Boron replacing indium (BIn) in cubic intermetallic MgZrIrIn (F-43m) was studied in HSE06, where its acceptor ionization energy (0/-) equals 0.95 eV and its (0/-) thermodynamic transition level below the conduction band edge equals 0.16 eV.
tetragonal CaSnO$_2$S(1 1 0) surface (P4mm) (top layer half a layer of O, then CaSnS, from the bulk band edges) was studied in r2SCAN, where its valence band maximum below the vacuum level equals 7.21 eV.
Within r2SCAN, the neutral beryllium vacancy (VBe) in tetragonal ordered BeTe$_{0.6}$Se$_{0.4}$ (I-4m2) (Wyckoff 4e, x = 0, y = 0, z = 0.2, beryllium-rich growth conditions) is found to have a formation energy E$_f$ of 2.40 eV.
Zinc replacing silicon (ZnSi) in alpha-silicon nitride (P31c) (6c position, (x, y, z) = (0.09, 0.83, 0.29), growth chemical potentials minimizing the defect's E$_{form}$) was studied in r2SCAN with HSE06 band edges (remark: further charges may be stable), where its E$_{form}$ at the VBM (q = -1) equals 6.12 eV and its E$_{form}$ at the VBM (q = -2) equals 8.09 eV.
Within r2SCAN, Zn as a dilute alloying solute in orthorhombic scandium digermanide (Cmcm) (remark: it replaces Ge) is found to have a heat of solution ΔH$_{sol}$ at the solubility limit of 0.36 eV and a relaxation volume ΔV$_{rel}$ of -1.0 Å³ per solute atom.
Lanthanum replacing strontium (La$_{\mathrm{Sr}}$) in triclinic strontium bismuth vanadium oxide Sr$_2$BiV$_3$O$_{11}$ (P-1) (2i, frac. coords. 0.15 0.25 0.48, growth conditions minimizing the defect's E$_{form}$) was studied in r2SCAN with HSE06 band edges (remark: further charges may be stable), where its formation energy with the Fermi level at midgap equals -0.51 eV.
Ti vacancy in SrTiO3 (Imma) was studied in r2SCAN with HSE06 band edges (remark: further charges may be stable; By its imaginary polar vibration the perfect crystal would distort at 0 K, and these numbers are for the undistorted form), where its zero-phonon line (ZPL) for electron capture at q = +1 equals 2.29 eV, its Franck–Condon relaxation energy on electron trapping by the +1 charge state equals 1.11 eV, its avg. phonon energy (e⁻ capture at q = +1) equals 95 meV, its lower bound to the Huang-Rhys S factor for electron capture at a centre in charge state +1 equals 11.7, its configuration-coordinate crossing-point barrier for electron capture by the +1 charge state equals 0.32 eV and its free-to-bound emission peak (radiative electron capture, initial q = +1) equals 1.18 eV.
Within r2SCAN, cubic intermetallic ZrAuIn(3 1 1) surface (F-43m) (top layer In, then Zr, from the bulk band edges) is found to have a valence band maximum below the vacuum level of 4.41 eV.
Within r2SCAN with HSE06 band edges, antisite calcium on the lithium sublattice (CaLi) in tetragonal lithium calcium germanate (I-42m) (growth conditions giving the lowest defect formation energy) is found to have a formation energy with the Fermi level at midgap of 1.17 eV.
Within r2SCAN with HSE06 band edges, carbon replacing arsenic (CAs) in tetragonal magnesium arsenide MgAs$_2$ (I4$_1$22) (growth conditions giving the lowest defect formation energy) is found to have a formation energy with the Fermi level at midgap of 3.33 eV.
Within r2SCAN+rVV10, the (01-12) surface of ScInTe2 (R3m) (ending in In over Te) is found to have an electron work function of 3.43 eV.
The (0 0 1) face of karrooite (magnesium dititanate) (Cmcm) (top layer half a layer of MgO, then O, from the bulk band edges) was studied in HSE06, where its EA equals 2.59 eV.
Within r2SCAN with HSE06 band edges, the vanadium vacancy (Vac$_{\mathrm{V}}$) in monoclinic strontium vanadium nitride Sr$_2$VN$_3$ (C2/c) (growth conditions giving the lowest defect formation energy) (remark: further charges may be stable) is found to have a formation energy with the Fermi level at midgap of 3.12 eV.
Within r2SCAN, tetragonal calcium yttrium sulfide Ca$_4$YS$_5$(1 0 1) surface (I4/mmm) (top layer half a layer of Ca, then S and Y) is found to have an electron work function of 2.85 eV.
Within r2SCAN, triclinic bismuth octaborate(0 0 1) surface (P-1) (top layer O, then BiB$_2$O$_3$, from the bulk band edges) is found to have an EA of 0.36 eV.
The hafnium-vacancy pair (HfY–VY) in C-type yttria was studied in HSE06, where its E$_{bind}$ (energy released on pairing) for E$_F$ at midgap equals 1.05 eV, its E$_{bind}$ (energy released on pairing) for E$_F$ at the CBM equals 0.37 eV and its E$_{bind}$ (energy released on pairing) for neutral defects equals 3.66 eV.